compound  space group  system  method  result
trigonal Zr4V2C3N3  P3m1, No. 156  Vac_N^{×} (next to 6 V), 36-atom supercell  LAK  electronic density of states near the Fermi level (within about 0.4 eV) 0.321 states/eV per atom; spin polarization around the Fermi energy 21.43 %; net spin magnetic moment per cell 4.97 μB; maximum local spin moment 1.728 μB
tetragonal Nb2Pd9Bi  P4/mmm, No. 123  Ta_Nb, 1/4 substitution  r²SCAN-L  electronic density of states near the Fermi level (within about 0.4 eV) 0.691 states/eV per atom